## Ta4W3Ir [#47]
r2SCAN-L results
density of states within about 0.4 eV of the Fermi energy: 0.522 states/eV per atom

## ZrNbSn2Te4Se4 [#6]
r2SCAN+D3(BJ) results
density of states within about 0.4 eV of the Fermi energy: 0.338 states/eV per atom
mixing energy relative to ZrNbSn2Te8 and ZrNbSn2Se8 in the Pm structure: 1.215 meV/atom

## La2MnPt3As4 [P-4m2], neutral Pt vacancy (4-fold site), 30-atom cell
HSE06 results
remark: not the ground state
density of states within about 0.4 eV of the Fermi energy: 0.244 states/eV per atom
spin polarisation near the Fermi level: 4.83 %
total magnetization of the cell: 12.9 μ_B
highest spin moment of any atom: 4.192 μ_B

## AuInBi [P3m1], neutral Au interstitial, 36-atom cell
r²SCAN results
density of states within about 0.4 eV of the Fermi energy: 0.376 states/eV per atom